| formula | space group | experimental value | method | remark | result |
|---|---|---|---|---|---|
| Nb₂MoO₈ | Cm, monoclinic | - | DFT (r2SCAN) | - | D_calc 4.408 g cm⁻³; mean distance to the closest neighbouring atom 1.833 Å; a-axis length 20.45 Å; b lattice parameter 3.776 Å; c-axis length 3.998 Å; interaxial angle β in the conventional cell 90.45 degrees |
| V4SiSnC2 | P-6m2 | - | DFT (r2SCAN) | - | D_calc 6.342 g cm⁻³; mean distance to the closest neighbouring atom 2.200 Å; a-axis length 3.023 Å; c-axis length 12.39 Å; mean distance between the silicon site and the 12 closest atoms 2.775 Å |
| BaEuRu2Ir2Ge4 | C222 | - | DFT (PBEsol) | - | D_calc 10.24 g cm⁻³; mean distance to the closest neighbouring atom 2.613 Å; a-axis length 5.990 Å; b lattice parameter 10.54 Å; c-axis length 5.991 Å; mean Ba–neighbor distance (22 nearest neighbors) 3.557 Å |
| ScTiRe₄ | F4̄3m, cubic | - | DFT (r2SCAN) | - | D_calc 13.93 g cm⁻³; mean distance to the closest neighbouring atom 2.751 Å; a-axis length 7.364 Å; mean Re–neighbor distance (6 nearest neighbors) 2.603 Å |
| Ca₃SiO₅ | P4̄3m, cubic | Ca3SiO5 (phase not stated): density = 3.13 g/cm³ | DFT (r2SCAN) | - | D_calc 3.099 g cm⁻³; mean distance to the closest neighbouring atom 1.971 Å; a-axis length 4.964 Å; mean distance between the silicon site and the 4 closest atoms 1.626 Å |
| Ba₂Zn₂Sb₂O | P6₃/mmc, hexagonal | - | DFT (r2SCAN) | - | D_calc 5.950 g cm⁻³; mean distance to the closest neighbouring atom 2.538 Å; a-axis length 4.600 Å; c-axis length 20.25 Å; mean distance between the Ba site and its first-shell neighbors 3.227 Å |
| KHI₂ | C2/c, monoclinic | - | r²SCAN+rVV10 | - | D_calc 3.256 g cm⁻³; mean distance to the closest neighbouring atom 2.209 Å; a-axis length 10.80 Å; b lattice parameter 5.922 Å; c-axis length 10.37 Å; interaxial angle β in the conventional cell 115.3 degrees |
| Ir2MgAl | P4/mmm | - | DFT (r2SCAN) | - | D_calc 12.91 g cm⁻³; mean distance to the closest neighbouring atom 2.606 Å; a-axis length 3.023 Å; c-axis length 6.128 Å; mean distance between the magnesium site and the 8 closest atoms 2.681 Å |
| WGa | Cmcm, orthorhombic | - | DFT (PBEsol) | - | D_calc 14.06 g cm⁻³; mean distance to the closest neighbouring atom 2.572 Å; a-axis length 2.691 Å; b lattice parameter 10.09 Å; c-axis length 4.413 Å; mean distance between the tungsten site and the 11 closest atoms 2.801 Å |
| CaSnS2 | P4/mmm | - | DFT (r2SCAN) | - | D_calc 3.869 g cm⁻³; mean distance to the closest neighbouring atom 2.879 Å; a-axis length 4.076 Å; c-axis length 5.759 Å; mean distance between the sulfur site and the 6 closest atoms 2.881 Å |
| BaGeAs₂O₈ | C2/m, monoclinic | - | DFT (r2SCAN) | - | D_calc 4.823 g cm⁻³; mean distance to the closest neighbouring atom 1.787 Å; a-axis length 8.106 Å; b lattice parameter 5.324 Å; c-axis length 7.813 Å; interaxial angle β in the conventional cell 94.99 degrees |
| Sb₂SeSTe | Cc, monoclinic | - | DFT (r2SCAN) | - | D_calc 4.760 g cm⁻³; mean distance to the closest neighbouring atom 2.587 Å; a-axis length 6.981 Å; b lattice parameter 13.35 Å; c-axis length 7.998 Å; interaxial angle β in the conventional cell 115.5 degrees |
| LiCuS | Cmcm | - | hybrid DFT (HSE06) | - | D_calc 3.823 g cm⁻³; mean distance to the closest neighbouring atom 2.435 Å; mean Li–neighbor distance (12 nearest neighbors) 2.816 Å |
| Nb₃TeSe₈ | C2/m, monoclinic | - | r²SCAN+D3(BJ) | - | D_calc 6.138 g cm⁻³; mean distance to the closest neighbouring atom 2.607 Å; a-axis length 12.13 Å; b lattice parameter 7.399 Å; c-axis length 6.258 Å; interaxial angle β in the conventional cell 90.35 degrees |
| In₂GaNAs₂ | Imm2, orthorhombic | - | DFT (r2SCAN) | - | D_calc 5.945 g cm⁻³; mean distance to the closest neighbouring atom 2.260 Å; a-axis length 3.882 Å; b lattice parameter 12.10 Å; c-axis length 5.509 Å; mean distance between the nitrogen site and the 4 closest atoms 2.168 Å |
| SrCaWMoO₈ | I4̄, tetragonal | - | hybrid DFT (HSE06) | - | D_calc 5.303 g cm⁻³; mean distance to the closest neighbouring atom 1.896 Å; a-axis length 5.352 Å; c-axis length 11.71 Å; mean distance between the calcium site and the 8 closest atoms 2.517 Å |
| NbRu2In | Fm-3m | - | DFT (PBEsol) | - | D_calc 10.86 g cm⁻³; mean distance to the closest neighbouring atom 2.730 Å; a-axis length 6.305 Å; mean distance between the niobium site and the 8 closest atoms 2.730 Å |
| Y4Cu4O4SSe3 | P4mm | - | DFT (PBEsol) | - | D_calc 6.293 g cm⁻³; mean distance to the closest neighbouring atom 2.309 Å; a-axis length 5.418 Å; c-axis length 8.475 Å; mean distance between the yttrium site and the 4 closest atoms 2.218 Å |
| GdInAl₃ | I4mm, tetragonal | - | DFT (PBEsol) | not the ground state | D_calc 5.548 g cm⁻³; mean distance to the closest neighbouring atom 2.730 Å; a-axis length 4.217 Å; c-axis length 11.89 Å; mean distance between the indium site and the 5 closest atoms 2.730 Å |
| Na₂CaCd₂Te₄ | C2/m, monoclinic | - | DFT (r2SCAN) | - | D_calc 4.639 g cm⁻³; mean distance to the closest neighbouring atom 2.926 Å; a-axis length 17.24 Å; b lattice parameter 4.478 Å; c-axis length 8.776 Å; interaxial angle β in the conventional cell 119.8 degrees |
| Hf₅Pd | P4/mmm, tetragonal | - | DFT (PBEsol) | - | D_calc 13.68 g cm⁻³; mean distance to the closest neighbouring atom 2.971 Å; a-axis length 3.161 Å; c-axis length 12.13 Å; mean distance between the hafnium site and the 12 closest atoms 3.087 Å |
| Ta₂VSi₂ | P4/mbm, tetragonal | - | DFT (r2SCAN) | - | D_calc 10.52 g cm⁻³; mean distance to the closest neighbouring atom 2.474 Å; a-axis length 6.456 Å; c-axis length 3.551 Å; mean distance between the vanadium site and the 4 closest atoms 2.529 Å |
| Rh₃Sb | I4/mmm, tetragonal | - | DFT (r2SCAN) | - | D_calc 11.80 g cm⁻³; mean distance to the closest neighbouring atom 2.753 Å; a-axis length 4.002 Å; c-axis length 7.564 Å; mean distance between the rhodium site and the 12 closest atoms 2.779 Å |
| SnCd3Se2Te2 | R3m | - | r²SCAN+rVV10 | - | D_calc 6.947 g cm⁻³; mean distance to the closest neighbouring atom 2.929 Å; a-axis length 4.197 Å; c-axis length 40.86 Å; mean distance between the Cd site and its first-shell neighbors 2.934 Å |